Calculated properties

## nitronium nitrate (N2O5) in P63/mmc, at 1 GPa
r2SCAN+D4 results
remark: doubtful
hole conductivity effective mass (directional harmonic mean): 3.030 m_e

## AuZnSb in P6<sub>3</sub>mc, +3% biaxial strain in the (0001) plane
DFT-HSE06 results
D(E) averaged from about 0.2 eV below to about 0.2 eV above E<sub>F</sub>: 0.244 states/eV per atom

## brownmillerite In<sub>2</sub>Sr<sub>2</sub>O<sub>5</sub>, -1.5% uniaxial strain along [010], other dimensions held
DFT-PBEsol results
electron effective mass m*: 0.31 m_e

## Au<sub>2</sub>Lu in P6/mmm, +2.4% uniaxial strain along [0001]
OFR2 results
remark: doubtful
total energy per atom referenced to zero strain: 2.824 meV per atom

## RhNi2Cu2Al5 in P4mm, +1% biaxial strain in the (001) plane, other dimensions held
OFR2 results
D(E) averaged from about 0.2 eV below to about 0.2 eV above E<sub>F</sub>: 0.364 states/eV per atom

## WTiSi2C4 in P3m1, P3m1 order with 40% unlike pairs
DFT-r2SCAN results
remark: doubtful: the average over energy may be far from the value at the Fermi level itself, and can even change the other way
D(E) averaged from about 0.4 eV below to about 0.4 eV above E<sub>F</sub>: 0.251 states/eV per atom

## Al<sub>4</sub>Fe<sub>3</sub> in I4/mmm
r2SCAN+rVV10 results
enthalpy of formation: -0.17 eV per atom

## In4P2AsSb in P3m1
DFT-PBEsol results
enthalpy of formation: -0.12 eV per atom

## rock-salt CaO in Fm-3m
DFT-HSE06 results
calculated band-gap energy: 5.32 eV
lab value: band gap = 7.0 eV

## LiAu<sub>2</sub>Gd in Fm-3m
LDA+U results
total magnetic moment per atom: 1.85 μB/atom

## Hg<sub>3</sub>Cd<sub>5</sub>S<sub>8</sub> in P3m1, P3m1 order with 25% unlike pairs
DFT-PBEsol results
average volume per atom: 25.0 Å³ per atom

## TiZrHf<sub>6</sub>N<sub>2</sub> in P4/mmm, P4/mmm order with 33% unlike pairs
PET-OMat-S (machine-learned potential) results
average volume per atom: 18.0 Å³ per atom

## CdPbSTe in R3m
DFT-HSE06 results
average volume per atom: 27.1 Å³ per atom

## CaHF in P-43m
SCAN+rVV10 results
average volume per atom: 13.3 Å³ per atom

## LuKO<sub>2</sub> in P6<sub>3</sub>/mmc, at 10 GPa
DFT-PBEsol results
average volume per atom: 13.7 Å³ per atom

## CrCo8 in I4/mmm, +2.4% uniaxial strain along [100]
DFT-PBEsol results
remark: doubtful
total magnetic moment per atom: 0.98 μB/atom

## Na2CdGeSe2Te2 in Fmm2
OFR2 results
remark: doubtful: the gap is so narrow that the bands may be inverted
electron effective mass m*: 0.18 m_e

## Xe in P6<sub>3</sub>/mmc, at 2 GPa
SG4 results
electron effective mass m*: 0.34 m_e

## Pb<sub>2</sub>SeS in P4/mmm
DFT-r2SCAN results
enthalpy of formation: -0.67 eV per atom

## ZnCdMnNbO6 in P1, spins ferromagnetic
DFT-PBEsol results
total magnetic moment per atom: 0.40 μB/atom

## IrSb<sub>2</sub> in Fm-3m
PET-MAD-S 1.6 (machine-learned potential) results
wavenumber of the lowest-lying optical phonon at the Brillouin zone centre (negative if imaginary): 143.2 1/cm

## V<sub>2</sub>Se<sub>3</sub>Te in R3m
MN15-L results
total magnetic moment per atom: 0.35 μB/atom

## Al<sub>2</sub>Pd<sub>5</sub>U in I4/mmm, +0.75% biaxial strain in the (110) plane
DFT-PBEsol results
average volume per atom: 15.7 Å³ per atom

## La2Fe2O3S2 in I4/mmm
DFT-r2SCAN results
remark: doubtful: two programs disagree under PBEsol
total magnetic moment per atom: 0.89 μB/atom